{"formula": "CsSnSb", "sg": "P63mc", "xc": "r2SCAN+rVV10", "distance to the next valence band [eV]": 0.76}
{"formula": "Zn(NH3)2(NH2)Br", "sg": "P2_1/c", "xc": "r2SCAN+rVV10", "distance to the next valence band [eV]": 0.00}
{"formula": "Tl3BiSc2Se6", "sg": "C2/m", "xc": "r2SCAN+rVV10", "distance to the next valence band [eV]": 1.07}
{"formula": "K7TaAs4", "sg": "Pmn21", "xc": "r2SCAN+rVV10", "distance to the next valence band [eV]": 0.00}
{"formula": "CaIn2S4", "sg": "Imma", "xc": "r2SCAN", "distance to the next valence band [eV]": 0.21}
{"formula": "orthorhombic potassium thioantimonate", "xc": "r2SCAN+rVV10", "distance to the next valence band [eV]": 0.01}
{"formula": "BaCaSn2O6", "sg": "Pmc2_1", "xc": "r2SCAN", "distance to the next valence band [eV]": 0.00}
{"formula": "Na3LiCe2S6", "sg": "C2/m", "xc": "r2SCAN", "distance to the next valence band [eV]": 0.00}
{"formula": "potassium tetrabromogallate", "sg": "R3c", "xc": "r2SCAN+rVV10", "distance to the next valence band [eV]": 0.00}
{"formula": "Na2Ti9O19", "sg": "C2/m", "xc": "r2SCAN", "distance to the next valence band [eV]": 0.32}
{"formula": "CoGeS", "sg": "P21", "xc": "r2SCAN", "distance to the next valence band [eV]": 0.15}
{"formula": "Rb2SnTe5", "sg": "I4/mcm", "xc": "r2SCAN+rVV10", "distance to the next valence band [eV]": 0.04}